{"compound": "orthorhombic HNb₂", "space_group": "C222", "method": "LDA", "formation energy [eV per atom]": -0.25}
{"compound": "tetragonal Au₄In₂La", "space_group": "I4/mmm", "method": "PBEsol", "formation energy [eV per atom]": -0.52}
{"compound": "Zr2Cd", "space_group": "I4/mmm", "method": "PET-OMAD-S (machine-learned potential)", "formation energy [eV per atom]": -0.15}
{"compound": "Pd2Si", "space_group": "P-62m", "method": "rSCAN", "formation energy [eV per atom]": -0.68, "experimental value": "formation enthalpy -240 kJ/mol (298 K)"}
{"compound": "trigonal C₂N₃Ta₄Ti", "space_group": "P3m1", "method": "PBEsol", "formation energy [eV per atom]": -0.95}
{"compound": "rhombohedral BiSe₃Sn", "space_group": "R3̄", "method": "optB88-vdW", "remark": "doubtful: it includes the strain energy of another functional's geometry", "formation energy [eV per atom]": -0.32}
{"compound": "cubic NSnV₃", "space_group": "Pm3̄m", "method": "r²SCAN", "formation energy [eV per atom]": -0.56}
{"compound": "K2Au2Se3S", "space_group": "Amm2", "method": "r²SCAN", "formation energy [eV per atom]": -0.71}
{"compound": "Lu2O2Te", "space_group": "P-3m1", "method": "MACE-MPA-0 (machine-learned potential)", "formation energy [eV per atom]": -3.02}
{"compound": "BaMgW2O8", "space_group": "I-4m2", "method": "r²SCAN", "formation energy [eV per atom]": -2.52}
{"compound": "PtAg2Cu4", "space_group": "I4/mmm", "method": "r²SCAN+SOC", "formation energy [eV per atom]": 0.12}
{"compound": "monoclinic Bi₂ClInSe₂Te₂", "space_group": "Cm", "method": "r²SCAN", "remark": "doubtful: it relaxed to a cell whose proportions differ from the given one's by over 8%", "formation energy [eV per atom]": -0.51}